Calculated properties

When an O atom (bonded to 2 Ga and 1 Zn; 3.98 Å from the defect) at an O vacancy (charge +2; the missing O was bonded to 1 Ga and 3 Zn; nearest metals Ga at 2.1 Å, Zn at 2.2 Å, Zn at 2.3 Å, Zn at 2.4 Å and Zn at 3.7 Å) in amorphous Ga-Zn oxide (Ga:Zn = 1:1) is calculated with r2SCAN (remark: such values missed their lab check; a learned potential made the glass), the C_Q (e²qQ/h) of ¹⁷O is 5.33 MHz and the asymmetry parameter of the nuclear quadrupole interaction is 0.27.

When the transition state of the gas-phase ligand exchange Cu(P(CH3)3)(acac) + AlCl3 → Cu(P(CH3)3)Cl + Al(acac)Cl2 (singlet path; acac: acetylacetonate) is calculated with ωB97X-D3(BJ), the bond-breaking Cu···O distance is 2.09 Å, the Cu-O Mayer bond order (breaking bond) is 0.25, the bond-breaking Al···Cl distance is 2.24 Å, the Al-Cl Mayer bond order (breaking bond) is 0.75, the length of the forming Cu–Cl bond is 2.27 Å and the Mayer bond order of the incipient Cu···Cl bond is 0.55.

We ran HSE06 on Au on Ga's site in zinc-blende GaAs [F-43m] (charge +1, spin 3/2, about C3v symmetry, nucleus: As with 4 Ga at 2.45 to 2.46 Å, 6.21 Å from the atom with the most spin, mean of 3 alike) (remark: the ground state is unsure; the isotropic part lacks core polarization; in a test radical the isotropic part was over 25% off the all-electron value) and found that its smallest-magnitude principal value of the ⁷⁵As hyperfine tensor is 6.36 MHz, its intermediate-magnitude principal value of the ⁷⁵As hyperfine tensor is 6.68 MHz and its ⁷⁵As A-tensor principal value A3 (ordered by increasing magnitude) is 20.3 MHz.

We ran PBEsol on HSE06 geometries on the N-Sc pair (Nᵢ–Sc_Ga) in gallium nitride (GaN) (charge +2, spin 1/2, about Cs symmetry, nucleus: Ga with 4 N at 1.94 to 1.96 Å, 3.57 Å from the atom with the most spin) (remark: the isotropic part lacks core polarization) and found that its Fermi contact term for ⁶⁹Ga is -6.36 MHz and its ⁶⁹Ga anisotropic hyperfine parameter b (A∥ = a + 2b) is -0.39 MHz.

When an ordered monolayer of the carboxylic acid C12H22O2 (R-COOH → RCOO* + ½ H2, R = undec-10-enyl) on bare Ag(111) surface (Γ = 4.63 molecules nm⁻², 1/cell) is calculated with r2SCAN+rVV10 on rev-vdW-DF2 geometries (remark: this kind of calculation missed its lab check; such changes were mostly too negative), the work function change upon coating is -0.05 eV.

We ran r2SCAN on an O atom (of a hydroxyl; neighbours Ga at 2.09 Å (which has 6 O), In at 2.14 Å (4 O), In at 2.26 Å (6 O); H at 0.990 Å; 0.99 Å from the defect) at two interstitial H from a split H2 (charge 0; as one H on metal and a hydroxyl; the metals nearest to either H are In at 1.8 Å, Ga at 2.6 Å, In at 2.7 Å, In at 2.7 Å and In at 2.8 Å) in amorphous In-Ga oxide (In:Ga = 2:1) (remark: such values missed their lab check; a learned potential made the glass) and found that its C_Q (e²qQ/h) of ¹⁷O is -4.57 MHz and its asymmetry parameter of the nuclear quadrupole interaction is 0.23.

When the reaction Ta-N + HBr → Ta-Br + H-N of one molecule with one Ta-N bond in amorphous phase of Ta₃N₅ (single 2 Å bond chosen for a low TS, attacked Ta in TaN_5 coordination, leaving N in NTa_3 coordination with angles of 113° and 137° to the bond, before the molecule comes) is calculated with r2SCAN+rVV10 (remark: a learned potential made the glass), the Bader effective charge of the Ta being attacked is 2.56 e and the AIM charge on the departing nitrogen atom is -1.53 e.

We ran rev-vdW-DF2 on an ordered monolayer of the thiol C10H5F17S (R-SH → RS* + ½ H2, R = 1H,1H,2H,2H-perfluorodecyl) on bare Pt(111) surface (Γ = 3.75 molecules nm⁻², 1/cell) (remark: not checked against measurements) and found that its ΔE_rxn per molecule (vs uncoated surface + gas, negative if favourable) is -2.14 eV, its area-normalised energy of reaction between the uncoated substrate and the vapour (negative when exothermic) is -8.0 eV/nm² and its φ (uncoated substrate) is 5.97 eV.

When monoclinic (P21/c) HfO2 with Ba on 6.25% of the cation sites and compensating vacancies on 3.12% of the O sites (clamped to the polar phase's (111) plane at 0% biaxial strain, in its own lowest orientation, one quasi-random Hf30Ba2O62 cell) is calculated with r2SCAN+rVV10 (remark: the monoclinic phase is strongly distorted), the calculated density is 9.737 g/cm^3 and the ω_eff of the polar phonons is 235 cm^-1.

When a Si dangling bond (backed by three Si, a centre of the Pb family) near the interface of SiO2 on Si0.75Ge0.25(110) strained to Si (0.7 Å into the Si0.75Ge0.25 from interface 2, total charge 0, reaction: Si-H + H′2 → Si-H′ + HH′) is calculated with HISS + transition-state theory with a kT/h prefactor (remark: one path at one site in one model; the same calculation in HSE06 missed its lab check), the base-10 logarithm of the zero-point-corrected forward rate in s⁻¹ at 125 °C is -19.9, the base-10 logarithm of the zero-point-corrected forward rate in s⁻¹ at 400 °C is -6.3, the zero-point-corrected log10 of the reverse reaction rate in s⁻¹ at 125 °C is -19.9 and the zero-point-corrected log10 of the reverse reaction rate in s⁻¹ at 400 °C is -6.3.

When the band of the bend of SiH bonded to C and two Si (mixed with the C-Si stretch of SiH2 bonded to C and Si; skeletal bend at C bonded to four Si; the highest in wavenumber of 3 such; one mode per cell) at the reacting site after the step Si2H6(g) → Si2H5* + H* (at the two atoms of one dimer (bare Si and bare C)) on clean Si(001)-2×1 (2.4 nm² cell) is calculated with PBEsol (remark: the product may have lower forms), the harmonic vibrational frequency is 786 cm^-1.

When an Al atom (bonded to 3 N at 1.87 to 1.90 Å; 1.9 Å from the defect's centre; 6.2 Å into the Al0.25Ga0.75N from the interface at the N face (000-1) of GaN) at an N vacancy (charge 0; spin moment 1 μB; 6.1 Å into the Al0.25Ga0.75N from the interface at the Ga face (0001) of GaN) in a stack of Al₀.₂₅Ga₀.₇₅N grown pseudomorphically on GaN(0001) is calculated with r2SCAN ΔSCF on HSE06 geometries (remark: atoms' shifts narrowly missed their lab check; one small model of the interface; the alloy is an ordered stand-in; the mean of any spin-split line; includes a move of the unpaired electrons, which photoemission may not show; the frozen core made Al's shifts 12% off in test molecules), the Al 2p XPS chemical shift relative to the average binding energy inside defect-free Al₀.₂₅Ga₀.₇₅N is -0.03 eV.

When one oxygen atom introduced into the amorphous Hf₄₁Si₁₁N₄₈ structure (average over structural realizations) is calculated with r2SCAN (remark: not checked against measurements; a most stable site has a host atom moved to another place, and a lower one may have been missed; a learned potential made the glass), the zero-point correction to the solution energy at the most stable site (from triplet O2 gas) is 0.03 eV.

When H_i in a-In-Ga-O (In:Ga = 1:2) (sample #8, 180 atoms) is calculated with HSE06 (relaxed in HSE06) + transition-state theory with r2SCAN prefactors (remark: a learned potential made the glass; the activation energy is too high, to judge by measurements), the log10 of the pre-exponential factor of the diffusion coefficient in cm²/s, q = +1, from 100 to 400 °C is -0.9.

When the vacancy-Sc pair (V_O–Sc_Zr) in monoclinic zirconium dioxide (charge 0, spin 1/2, on the O site with 3 Zr at a mean 2.09 Å, about C1 symmetry, nucleus: Zr with 6 O at 2.04 to 2.26 Å, with the most spin) is calculated with PBEsol on HSE06 geometries (remark: hardly checked against measurements for such a metal; the orbital term is left out, and may be large; the isotropic part lacks core polarization), the ⁹¹Zr anisotropic hyperfine coupling constant b (A∥ = a + 2b) is -14.5 MHz.

We ran r2SCAN on HSE06 geometries on Zn on Ga's site next to interstitial H in β-Ga2O3 [C2/m] (charge +1, spin 1/2, on the Ga site with 4 O at a mean 1.84 Å, about C1 symmetry, nucleus: Zn with 4 O at 1.84 to 2.04 Å, part of the defect, 2.01 Å from the atom with the most spin) (remark: the isotropic part lacks core polarization) and found that its a_iso(⁶⁷Zn) is -13.6 MHz and its axial hyperfine parameter b(⁶⁷Zn) (where A∥ = a + 2b) is -2.16 MHz.